Computed values

Crystal	Symmetry	Case	Theory	Remark	Result
Mg2CaSb2	P-3m1, no. 164	-0.5% uniaxial strain along [11-20]	PBE	-	energy relative to the unstrained structure 0.152 meV atom⁻¹; uniaxial stress σ (positive in tension) -0.327 GPa
MoWTe4	P-6m2, no. 187	-1.6% biaxial strain in the (0001) plane	LDA	-	energy relative to the unstrained structure 7.074 meV atom⁻¹; mean in-plane stress σ∥ (positive = tensile) -2.894 GPa
Cd6S2Se3Te	P31m, no. 157	+2.4% uniaxial strain along [0001]	Stillinger-Weber (force field)	-	energy relative to the unstrained structure 4.353 meV atom⁻¹; uniaxial stress σ (positive in tension) 2.108 GPa
ScInAlN3	P3m1	+1.8% shear strain between [1-100] and [0001]	PET-OMat-S (machine-learned potential)	-	energy relative to the unstrained structure 1.116 meV atom⁻¹; shear stress σs 1.866 GPa
Sn7C	P-43m	-4.5% biaxial strain in the (001) plane	GFN1-xTB (tight binding)	-	energy relative to the unstrained structure -5.269 meV atom⁻¹; mean in-plane stress σ∥ (positive = tensile) 0.516 GPa
ScGaBi2O6	R3	+1.6% uniaxial strain along [11-20], other dimensions held	CHGNet 0.3.0 (machine-learned potential)	-	energy relative to the unstrained structure 1.677 meV atom⁻¹; uniaxial stress σ (positive in tension) 2.483 GPa
Sn (tin)	Imma, no. 74	-1.5% biaxial strain in the (001) plane	PBE	doubtful	energy relative to the unstrained structure 4.423 meV atom⁻¹
Cd4Se2STe	Pmm2	+3% uniaxial strain along [100]	r2SCAN	-	energy relative to the unstrained structure 3.330 meV atom⁻¹; uniaxial stress σ (positive in tension) 1.264 GPa
perovskite-type rubidium niobate	Amm2, no. 38	-1.5% biaxial strain in the (001) plane	PBEsol	-	energy relative to the unstrained structure 6.701 meV atom⁻¹; mean in-plane stress σ∥ (positive = tensile) -5.147 GPa
MoAg	P4/mmm	-1.2% biaxial strain in the (001) plane	PET-OMat-S (machine-learned potential)	-	energy relative to the unstrained structure 4.630 meV atom⁻¹; mean in-plane stress σ∥ (positive = tensile) -3.888 GPa
hcp Fe	P63/mmc	+1% biaxial strain in the (0001) plane	PET-MAD-S 1.6 (machine-learned potential)	-	energy relative to the unstrained structure 3.413 meV atom⁻¹; mean in-plane stress σ∥ (positive = tensile) 5.464 GPa
GeSi2	Cm, no. 8	+2% uniaxial strain along [010]	PET-OMAD-S (machine-learned potential)	-	energy relative to the unstrained structure 3.079 meV atom⁻¹; uniaxial stress σ (positive in tension) 2.317 GPa